First-principles data

When ordered Hf₀.₅Ti₀.₅O₂ in I4̄m2, #119 (ε_biax = +1.5% in the (001) plane, all other strains zero) is calculated with DFT-PBE, the lowest optical phonon at the zone centre (negative if imaginary) is -204.7 cm⁻¹, the mean electronic relative permittivity is 5.433, the long-wavelength refractive index (mean over directions) is 2.331 and the birefringence (extraordinary less ordinary index) is -0.137. When Hf0.5Ti0.5O2 (orthorhombic, Pbcn) is measured, the refractive index is 2.2 (film, at 550 nm, annealed, XPS Hf:Ti 0.38:0.62).